rutile hafnia (No. 136); hybrid DFT (HSE06); theoretical band gap 5.65 eV [experimental value: HfO2 (phase not stated): band gap 5.68 eV]
aluminum vanadium nitride AlVN$_2$ (No. 194); DD-RSH-CAM; theoretical band gap 1.18 eV
aluminum tin sulfide Al$_2$SnS$_4$ (No. 97); DD-r2SCANH with spin-orbit coupling; theoretical band gap 2.46 eV
RbBa$_2$AgHg$_2$Se$_2$S$_2$F$_2$ (No. 12); G0W0 with spin-orbit coupling; theoretical band gap 2.70 eV
tin oxide Sn$_5$O$_6$ (No. 4); DFT (r2SCAN); theoretical band gap 2.17 eV
Zr5CuGe3 (P63/mcm); DFT (r2SCAN); theoretical band gap 0.00 eV
aluminum oxide Al$_{16}$O$_{23}$ (No. 1); hybrid DFT (HSE06); theoretical band gap 4.34 eV
cesium barium aluminum oxide CsBa$_2$AlO$_4$ (No. 198); DFT (r2SCAN); theoretical band gap 4.43 eV
GaV(P$_2$O$_7$)$_2$ (No. 4); hybrid DFT (HSE06); theoretical band gap 2.49 eV
Pd-In compound PdIn (No. 191); DFT (r2SCAN); theoretical band gap 0.00 eV [experimental value: PdIn (B2, Pm-3m): band gap 0 eV (a metal, no gap)]
Hg$_3$CdSn$_4$(BO$_3$)$_8$ (No. 148); r2SCAN+rVV10; theoretical band gap 2.58 eV
Si$_3$O$_6$S (No. 4); hybrid DFT (HSE06); theoretical band gap 3.32 eV
Li$_4$Sr$_3$Si$_2$N$_6$ (No. 8); hybrid DFT (HSE06); theoretical band gap 3.64 eV
Al$_2$SbAs (No. 122); HSE06+D3; theoretical band gap 1.77 eV
WO3 (P6); hybrid DFT (HSE06); theoretical band gap 3.59 eV [experimental value: WO3 (P21/c): band gap 2.6 eV]
CdSe2O5 (P21/c); hybrid DFT (HSE06); theoretical band gap 4.82 eV